Q: What does LAK on r2SCAN geometries give for GaP (F-43m) with S on 3.12% of the P sites (7.7×10²⁰ cm⁻³) (periodic array of neutral dopants, at the undoped r2SCAN lattice, no spin-orbit coupling) (remark: the same calculation in HSE06 missed its lab check; the sampled k-points may miss some valleys)?
A: The E_F − E_VBM is 2.471 eV, the m*_e,opt is 0.452 m_0 and the Drude plasma frequency is 1.53 eV.

Task: estimate the RPBE//rev-vdW-DF2 result for the reaction AlH(acac)* → AlH* + acac* on Al/Cu-terminated η2-CuAl(001) (axes b < c < a) (acac: acetylacetonate) (remark: a much lower path may exist; DFT didn't follow the whole path).
Answer: E_a from the adsorbed reactant 1.25 eV